First-principles data

Crystal & Space group & Case & Theory & IP [eV] \\
\hline
BiSbSe2Te & R-3m, #166 & 2D sheet, 1 layer & LDA & 5.82 \\
Si3CGe2 & Imm2 & (100) surface, 3.6 Å film & PBE & 4.90 \\